DFT results

formula, case, functional, remark, "activation energy for defect diffusion (charge +1, 100–400 °C) [eV]", "base-10 logarithm of the diffusivity prefactor D0 in cm²/s in the +1 charge state, 100–400 °C"
interstitial H in non-crystalline In-W oxide of metal ratio In:W = 5:1, 165-atom sample no. 6, HSE06 (relaxed in HSE06) + transition-state theory with r2SCAN prefactors, "a learned potential made the glass; the activation energy is too high, to judge by measurements on In-Ga-Zn oxides", 1.45, 0.1
interstitial H in non-crystalline In-Hf oxide of metal ratio In:Hf = 5:1, 155-atom sample no. 6, HSE06 (relaxed in HSE06) + transition-state theory with r2SCAN prefactors, "a learned potential made the glass; the activation energy is too high, to judge by measurements on In-Ga-Zn oxides", 1.64, 0.2